First-principles data

OH-covered monoclinic HfO2(-111) (2.3 terminal OH nm⁻², 2.3 bridging OH nm⁻²), band of the O-H stretch of hydrogen-bonded OH bonded to two Hf (the higher in wavenumber of 2 such; one mode per cell) at the reacting site before the step (O)2HfCl2* + H2O → (O)2HfCl(OH)* + HCl (earlier: HfCl4 binds at O-H and loses Cl as HCl, then the grafted group loses Cl as HCl to another O-H), lateral cell size 1.3 nm² by PBEsol (remark: not checked against measurements) → infrared intensity (per cell, field normal to the surface) 20 km/mol
(001) face of silicon (2×1 structure, rest of the surface covered with H), band of the Si-Cl stretch of Cl bonded to Si (mixed with the motion of the slab's own bonds; one mode per cell) at the reacting site before the step Cl* + H* → HCl(g) (with one atom from each of two neighbouring top atoms that aren't dimerised (SiH-Cl and SiH-H); each site atom also has an outer H), lateral cell size 2.4 nm² by r2SCAN+rVV10 (remark: not checked against measurements; this method's intensities are noisy on Si and Ge, and weak ones by twofold or more) → infrared intensity (per cell, field normal to the surface) 24 km/mol
OH-terminated α-cristobalite SiO2(101) with 4.9 single Si-OH groups per nm², band of the bend of OH bonded to Si (mixed with the motion of the slab's own bonds; the 3rd highest in wavenumber of 3 such; one mode per cell) at the reacting site after the step O-H* + HfCp(NMe2)3 → O-Hf(C5H5)(NMe2)2* + HNMe2, lateral cell size 1.6 nm² by r2SCAN+rVV10 (remark: not checked against measurements; the product may have lower forms) → infrared intensity (per cell, field normal to the surface) 1.7 km/mol
β-Si3N4(0001) with 6.0 NH2/nm² and 6.0 NH/nm², band of the antisymmetric C-H stretch of CH3 bonded to Si (6 modes per cell) at the reacting site after the step N-H* + SiMe3Cl → N-SiMe3* + HCl, lateral cell size 1.5 nm² by PBEsol (remark: not checked against measurements; the product may have lower forms) → infrared intensity (per cell, field normal to the surface) 25 km/mol
amorphous Ta2O5 with 4.7 OH per nm², band of the O-H stretch of OH bonded to Ta (3 modes per cell), 1.3 nm² cell by PBEsol (remark: not checked against measurements; one small patch, and a learned potential made the glass) → infrared intensity (per cell, field normal to the surface) 200 km/mol
(NH2 + H)/AlN(10-10) at full coverage (one NH2 atop each surface Al, one H atop each surface N), band of the scissor of NH2 bonded to Al and Hf (one mode per cell) at the reacting site after the step N-H* + Hf(NMe2)4 → N-Hf(NMe2)3* + HNMe2, lateral cell size 0.9 nm² by PBEsol (remark: not checked against measurements; the product may have lower forms) → infrared intensity (per cell, field normal to the surface) 0.8 km/mol
GaN(0001) with NH3 on one quarter of the topmost Ga atoms and NH2 on all the others, band of the Ga-N stretch of NH2 bonded to Ga (mixed with the torsion of NH2 bonded to Ga; motion of the slab's own bonds; 10 modes per cell), lateral cell size 1.0 nm² by PBEsol (remark: not checked against measurements; the slab has an unscreened polarization field; rough, from few k-points) → infrared intensity (per cell, summed over both in-plane directions) 190 km/mol
Ge(100)-(2×1) with 0.5 ML OH and 0.5 ML H (one of each on every dimer, OH all on one side of the row), band of the torsion of OH bonded to Ge (one mode per cell) at the reacting site after the step O-H* + Hf(NMe2)4 → O-Hf(NMe2)3* + HNMe2, lateral cell size 1.3 nm² by rev-vdW-DF2 (remark: not checked against measurements; the product may have lower forms) → infrared intensity (per cell, field normal to the surface) 0.1 km/mol